When a pair made of a zinc-on-gallium substitution and a hydrogen interstitial defect in 3C-gallium phosphide (charge -1, spin 1/2, about Cs symmetry, nucleus: P with 4 Ga at 2.36 to 2.38 Å, 2.38 Å from the atom with the most spin, mean of 2 alike) is calculated with r2SCAN on HSE06 geometries (remark: this charge is never the stable one; the isotropic part lacks core polarization), the ³¹P isotropic hyperfine interaction a_iso is 68.8 MHz and the ³¹P anisotropic hyperfine coupling constant b (A∥ = a + 2b) is 9.21 MHz.